compound, system, functional, remark, Q_Bader/A of the lower Nb [e/nm²], Q_Bader/A of the upper Ru [e/nm²]
bcc-Nb(110)/hcp-Ru(0001) interface, "stack given from the bottom upwards, 9:11 matched surface cells, coherency strain up to 0.1%, azimuthal misorientation 5° between successive crystals' close-packed rows", DFT-r2SCAN, an idealized interface, 4.8, -4.8